Within r²SCAN+rVV10, the reaction Ga(C2H5)3(g) → Ga(C2H5)2* + C2H5* (dissociative adsorption; Ga(C2H5)2 goes to the As atom and C2H5 to the Ga atom) at two bonded surface atoms (bare Ga and bare As) on clean GaAs(110) surface (1.35 nm² cell) (remark: this method missed its lab check on barriers; no saddle was found; the barrier from the intact adsorbed state is unknown) is found to have an activation barrier (from the start of the path) of 0.00 eV.

Within r²SCAN, the Hf–Zn complex (Hf$_{\mathrm{Al}}$–Zn$_{\mathrm{Al}}$) in α-aluminium oxide (space group #167) (charge 0) (remark: such values missed their lab check, which had only other elements) is found to have an initial-state Al 2p binding-energy shift from the perfect crystal (mean over 3 atoms 2.8 Å from the defect's centre) of -0.08 eV and an initial-state Al 2p binding-energy shift from the perfect crystal (mean over 2 atoms 3.0 Å from the defect's centre) of 0.03 eV.